Crystal, Symmetry, System, Method, Remark, Result
cubic KCdF3, Pm-3m, -, PBEsol+D3(BJ), -, calculated smallest direct gap 4.895 eV
NaAu3HfTe4, P-43m, "+3.6% biaxial strain in the (001) plane, other dimensions held", TPSS, -, hole mass (harmonic mean over directions) 0.370 m_e
BiCa4Te2Br, Cmme, -, vdW-DF-cx, doubtful: it includes the strain energy of another functional's geometry, energy relative to the I4/mmm order 16.69 meV/atom
Mo3Ta, Immm, -, LDA, doubtful: it includes the strain energy of another functional's geometry, formation energy -0.11 eV/atom
ErRbS2, R-3m, uniaxial strain ε = +2% along [1-100], r2SCAN0, -, net magnetic moment 0.75 μB/atom
Ni6NbGe6, P6/mmm, -, MACE-MPA-0 (machine-learned potential), without LO-TO splitting, highest zone-center phonon frequency 333 cm-1
CuLiRbAs, P21/m, "+3% biaxial strain parallel to (001), zero out-of-plane strain", TASK, doubtful, hole mass (harmonic mean over directions) 0.385 m_e
Fe2SrO6, P63/mcm, -, MACE-MPA-0 (machine-learned potential), not the ground state, volume 13.7 Å³/atom